| Formula | System | Functional | Remark | Mean energy of the second-lowest majority-spin V d level in the valence band (above the valence band edge) [eV] | Bottom of the second-lowest majority-spin V d level in the valence band (above the valence band edge) [eV] | Top of the second-lowest majority-spin V d level in the valence band (above the valence band edge) [eV] | Filling of the second-lowest majority-spin V d level in the valence band [%] | Share on V of the second-lowest majority-spin V d level in the valence band [%] |
|---|---|---|---|---|---|---|---|---|
| Si3Ge:V (P-4m2, [V] = 7.5×10²⁰ cm⁻³, 6.25% of Ge sites) | ordered-alloy model without spin-orbit coupling, periodic arrangement of neutral dopant atoms, undoped bulk r2SCAN cell dimensions | TASK on r²SCAN geometries | not checked against measurements; the valence band edge is ill-defined | 0.000 | -0.140 | 0.100 | 7.0 | 82 |